Computed values

Calculations on rhombohedral PbCdSeTe in R3m (-0.5% biaxial strain parallel to (0001)) with PBE (remark: doubtful: the gap is so narrow that the bands may be crossed or inverted) yield a theoretical band-gap energy of 0.10 eV.
With PBE, we obtain for hexagonal LuCuSn in P6<sub>3</sub>mc (-0.8% biaxial strain parallel to (10-10)) a theoretical band-gap energy of 0.00 eV.
With AM05, we obtain for trigonal TaNbCN in P3m1 (+2.4% strain applied along the [0001] axis) a theoretical band-gap energy of 0.00 eV.
In experiments on SiC (F-43m), the band gap is 2.36 eV (3C, approximate). Calculations on 3C-SiC with GW (G0W0@PBE) yield a theoretical band-gap energy of 2.15 eV.